VWReSe$_3$S$_3$ (P6$_3$) was studied in r²SCAN+rVV10, where its theoretical density equals 7.30 g/cm^3, its signed distance to the hull of all other phases (positive above) equals 12 meV/atom and its E$_{coh}$ equals 5.07 eV per atom.

YScO2(O2) (Cm) was studied in Boltzmann equation in r²SCAN, where its proportion of κ$_L$ due to wave-like phonon tunnelling at room temperature (Boltzmann equation, r2SCAN) equals 1.82 %, its ratio of κ$_L$ in the most conductive direction to that in the least conductive at room temperature (Boltzmann transport, r²SCAN) equals 1.24, its smallest principal value of the lattice thermal conductivity tensor at room temperature from the Boltzmann transport equation with r²SCAN equals 11.11 W/m·K, its mean relative spectral width of the phonon modes at room temperature from Boltzmann transport theory at the r²SCAN level equals 1.57 % and its isotropic average of the lattice thermal conductivity at room temperature at the r2SCAN level equals 12.3 W/m·K.

Sc$_2$CO (R$\bar{3}$m) was studied in HSE06 with spin-orbit coupling where it matters, at 300 K, where its HSE06 electron DOS mass equals 0.73 m_0.

Within r2SCAN, KBaTiNbO$_6$ (R3m) is found to have a theoretical density of 5.28 g/cm^3, a signed distance to the hull of all other phases (positive above) of 6 meV/atom and an E$_{coh}$ of 6.19 eV per atom.